With r2SCAN, we obtain for a niobium dopant on a carbon site in 3C-SiC (F-43m, #216) (relaxed off-site Nb, interstitial–vacancy-like configuration, defect charge +3) an interatomic distance from Nb to each of its 3 nearest C among the neighbours of Nb and of its original site of 2.13 Å, a k<sub>stretch</sub>(Nb–C) for the 3 nearest C neighbouring Nb or its starting site of 10.8 eV/Å², an interatomic distance from Nb to each of its 3 nearest Si among the neighbours of Nb and of its original site of 2.34 Å, a k<sub>stretch</sub>(Nb–Si) for the 3 nearest Si neighbouring Nb or its starting site of 17.2 eV/Å², a Nb–Si distance (4th nearest Si among the neighbors of Nb and of its original site) of 3.13 Å and a Nb–Si bond-stretching force constant (4th closest Si atom among the neighbours of Nb and of its original site) of -0.3 eV/Å².